Computed values

Within DFT-r2SCAN, Nb3Ba on a-HfO2 (remark: a learned potential made the glass; this method failed a lab check: effective work function on HfO₂) is found to have a WF_eff of 3.27 eV.
Ir2B (space group #194) was studied in DFT-r2SCAN, where its average volume per atom equals 11.8 Å³/atom.
Within r²SCAN+rVV10, γ′-Cu3Al(100) on an orthorhombic Cs2P3(001) substrate is found to have a minimum interfacial distance of 3.52 Å and an interface dipole potential of 3.43 eV.
AuBe5-type ZrNi5 (space group F-43m) was studied in DFT-r2SCAN, where its bulk modulus B equals 197 GPa.
fcc cobalt(100) on a cubic LaMg(100) substrate was studied in r²SCAN+rVV10, where its work of separation equals 2.57 J m-2, its minimum interfacial distance equals 2.65 Å and its ΔΦ (Co relative to LaMg) equals 1.94 eV.
Within r²SCAN+rVV10, silicon carbide (110) (F-43m) on a monoclinic zinc metasilicate (110) substrate is found to have a work of separation of 2.37 J m-2, a minimum interfacial distance of 1.63 Å and an interface dipole potential of -0.545 eV.
Within r²SCAN+rVV10 with HSE06 band edges, an orthorhombic silver(III) oxide (010)/cubic indium phosphide (110) junction is found to have a band offset VBM(Ag2O3) − VBM(InP) of -1.16 eV and a band offset CBM(Ag2O3) − CBM(InP) of -0.845 eV.
Within r²SCAN+rVV10 with HSE06 band edges, a rhombohedral neodymium aluminate (10-11)/rhombohedral alumina(01-12) junction, fit 2 (remark: 4f levels left out) is found to have a band offset VBM(NdAlO3) − VBM(Al2O3) of -1.11 eV and a band offset CBM(NdAlO3) − CBM(Al2O3) of -3.63 eV.
monolayer SnSb2Te4 stacked on monolayer PtSeTe was studied in r²SCAN+rVV10 with HSE06 band edges (remark: this method failed a lab check: barrier for holes), where its band offset VBM(PtSeTe) − VBM(SnSb2Te4) equals 0.102 eV.
Within r²SCAN+rVV10, Co(0001) on LaScO3(100) (orthorhombic perovskite structure) (remark: this method failed a lab check: a work of adhesion's change between two substrates) is found to have a work of separation of 1.47 J m-2, a work of adhesion W_ad (at most 2γ_metal) of 1.47 J m-2 and a Young's contact angle of 115 °.
Within r²SCAN+rVV10, hexagonal Pm(0001) on a trigonal tin disulfide (0001) substrate is found to have a minimum interfacial distance of 2.64 Å and an interface dipole potential of -2.65 eV.
a cubic lanthanum monoselenide (100)/rhombohedral barium hexafluorosilicate (10-10) stack was studied in r²SCAN+rVV10 with HSE06 band edges (remark: this method failed a lab check: a barrier's change between two metals on one substrate), where its φ_Bn equals 1.96 eV and its φ_Bp equals 8.36 eV.
tetragonal Zr3Si(110) on an α-BiTaO4(010) substrate was studied in r²SCAN+rVV10 (remark: this method failed a lab check: work of separation), where its work of separation equals 2.83 J m-2.
Ho on InP(001) was studied in r²SCAN with HSE06 band edges (remark: this method failed a lab check: a barrier's change between two contacts on one III–V crystal; this method failed a lab check: a barrier's change between two nitrides or other such compounds on Si or Ge; 4f levels left out), where its φ_Bn equals 0.0283 eV and its φ_Bp equals 1.31 eV.
Within r²SCAN+rVV10, R-3m CuAlO2(11-20) on C2/m In2Si2O7(110) is found to have a work of separation of 1.11 J m-2, a minimum interfacial distance of 1.86 Å and an interface dipole potential of -0.374 eV.
rhombohedral KDyS2(10-11) on a cubic silicon(100) substrate was studied in r²SCAN+rVV10, where its work of separation equals 1.06 J m-2, its minimum interfacial distance equals 2.22 Å and its interface dipole potential equals -2.09 eV.